| Compound | System | Method | Remark | Work function [eV] |
|---|---|---|---|---|
| LuNbSe6 | isolated sheet | DFT-LDA | doubtful | 5.7 |
| HfMoSe2Te2 | isolated sheet | HSE06 hybrid DFT | doubtful: this k-mesh is coarse for a metal | 5.1 |
| NbWS2Te2 | isolated sheet | DFT-LDA | doubtful | 5.8 |
| GeSb2Se4 | sheet, +2% uniaxial strain in its plane, at right angles to a shortest lattice vector | rev-vdW-DF2 | doubtful | 5.1 |
| Ni2SeTe | isolated sheet | HSE06 hybrid DFT | doubtful: this k-mesh is coarse for a metal | 5.3 |
| HfSnSSe3 | sheet | HSE06 hybrid DFT | doubtful: the run may have ended in a false, metastable or unconverged electronic or spin state | 6.2 |
| WSnS2Se2 | isolated sheet | HSE06 hybrid DFT | doubtful: this k-mesh is coarse for a metal | 5.8 |
| TaWSe4 | sheet | DFT (PBE) | - | 5.3 |